compound; symmetry; system; method; remark; result; expt.
ordered InTe0.5Se0.5; Pmn21; two-dimensional structure, 1-layer; r²SCAN+D3(BJ); doubtful; directional harmonic mean hole mass ⟨1/m_h*⟩⁻¹ 4.114 m_0; -
3R-MoSe2; R3m; two-dimensional structure, 1-layer; DFT-r2SCAN; -; directional harmonic mean hole mass ⟨1/m_h*⟩⁻¹ 0.633 m_0; -
TiNi2Zn2SiO8; Imm2; -; DFT-PBEsol; -; "directional harmonic mean hole mass ⟨1/m_h*⟩⁻¹ 1.646 m_0; shear modulus (VRH average) 66.04 GPa; Young's modulus (Voigt–Reuss–Hill average) 178.2 GPa; max. Γ phonon freq. (computed cell) 766.6 cm^-1; maximum spin magnetic moment on a single atom 1.513 Bohr magnetons; mixing enthalpy with respect to F-43m Ni4TiSiO8 and F-43m Zn4TiSiO8 0.984 meV per atom"; -
BaPbS2; P21/c; -; DFT-r2SCAN; doubtful; directional harmonic mean hole mass ⟨1/m_h*⟩⁻¹ 0.434 m_0; -
YLaBe2O5; Cc; -; DFT (LDA); -; directional harmonic mean hole mass ⟨1/m_h*⟩⁻¹ 1.520 m_0; -
ordered Mg0.5Cd0.5SnSi2O6; C2; -; DFT-r2SCAN; -; "directional harmonic mean hole mass ⟨1/m_h*⟩⁻¹ 1.403 m_0; mixing enthalpy with respect to C2/c CdSnSi2O6 and C2/c MgSnSi2O6 7.163 meV per atom"; -
ZnK4AsP; R3m; -; DFT-r2SCAN; doubtful; directional harmonic mean hole mass ⟨1/m_h*⟩⁻¹ 2.379 m_0; -
ordered Mg0.5Zn0.5Se; P63mc; -; DFT-PBE; -; "directional harmonic mean hole mass ⟨1/m_h*⟩⁻¹ 0.343 m_0; shear modulus (VRH average) 19.80 GPa; Young's modulus (Voigt–Reuss–Hill average) 52.54 GPa; elastic stiffness coefficient c11 78.62 GPa; elastic stiffness coefficient c12 39.24 GPa"; -
ordered Ba0.5Sr0.5Hf0.5Zr0.5O3; P2/m; -; DFT-r2SCAN; doubtful; directional harmonic mean hole mass ⟨1/m_h*⟩⁻¹ 1.280 m_0; -
Al2Sc2SiO8; Cm; -; DFT-PBE; -; directional harmonic mean hole mass ⟨1/m_h*⟩⁻¹ 3.905 m_0; -
Li2AlInSe4; I-4; -; DFT-PBE; -; "directional harmonic mean hole mass ⟨1/m_h*⟩⁻¹ 0.543 m_0; shear modulus (VRH average) 16.13 GPa; Young's modulus (Voigt–Reuss–Hill average) 41.73 GPa; max. Γ phonon freq. (computed cell) 355.2 cm^-1; ν_H 0.294; aggregate compressional wave velocity V_P 3.792 km s⁻¹"; -
3R-MoS2; -; two-dimensional structure, 1-layer; rSCAN; -; directional harmonic mean hole mass ⟨1/m_h*⟩⁻¹ 0.558 m_0; -
2H-MoTe2; -; two-dimensional structure, 1-layer; vdW-DF-cx; -; directional harmonic mean hole mass ⟨1/m_h*⟩⁻¹ 0.696 m_0; -
ordered Ba0.5Sr0.5F2; Pmn21; -; DFT-PBE; doubtful; directional harmonic mean hole mass ⟨1/m_h*⟩⁻¹ 3.414 m_0; -
AgLiCl2; P4/mmm; -; DFT-PBE; -; directional harmonic mean hole mass ⟨1/m_h*⟩⁻¹ 0.651 m_0; -
CdLi4Na2Cl8; I4/mmm; -; PBEsol+D3(BJ); doubtful; directional harmonic mean hole mass ⟨1/m_h*⟩⁻¹ 1.492 m_0; -
Ge2SnN4; R3m; -; DFT-PBEsol; doubtful; directional harmonic mean hole mass ⟨1/m_h*⟩⁻¹ 1.150 m_0; -
WSnO5; Pmc21; -; SCAN; doubtful; directional harmonic mean hole mass ⟨1/m_h*⟩⁻¹ 2.909 m_0; -
ordered NaTa0.5Nb0.5O3; P4/m; -; optB88-vdW; doubtful; directional harmonic mean hole mass ⟨1/m_h*⟩⁻¹ 1.719 m_0; -
Al5In3P4As4; P1; -; RPBE; -; directional harmonic mean hole mass ⟨1/m_h*⟩⁻¹ 0.257 m_0; -
ordered GaP0.6As0.4; R3m; -; DFT-PBEsol; -; "directional harmonic mean hole mass ⟨1/m_h*⟩⁻¹ 0.166 m_0; shear modulus (VRH average) 49.13 GPa; Young's modulus (Voigt–Reuss–Hill average) 122.0 GPa; elastic stiffness coefficient c11 152.9 GPa; elastic stiffness coefficient c12 46.42 GPa"; -
ordered Sc0.5Al0.25Ga0.25N; Cm; -; DFT-r2SCAN; -; directional harmonic mean hole mass ⟨1/m_h*⟩⁻¹ 0.446 m_0; -
ScAlO3; R3c; -; DFT-PBEsol; -; "directional harmonic mean hole mass ⟨1/m_h*⟩⁻¹ 1.062 m_0; shear modulus (VRH average) 103.3 GPa; Young's modulus (Voigt–Reuss–Hill average) 262.2 GPa; elastic stiffness coefficient c11 383.5 GPa; elastic stiffness coefficient c12 178.1 GPa; elastic stiffness coefficient c13 99.44 GPa"; ScAlO3 (perovskite, Pnma): shear modulus = 140 GPa (isotropic aggregate)
BiSbSeTe2; Cm; -; WC; -; directional harmonic mean hole mass ⟨1/m_h*⟩⁻¹ 0.260 m_0; -